monoclinic hafnium(IV) oxide, Al$_\text{Hf}$–Ca$_\text{Hf}$ pair, charge -3, atom: O with 1 Al at 1.82 Å, 1 Hf at 2.01 Å and 1 Ca at 2.31 Å, 1.8 Å from the defect
functional: r²SCAN
ground-state q$_{Bader}$(O): -1.44 e
Δq$_{Bader}$(O) relative to the pristine bulk: -0.15 e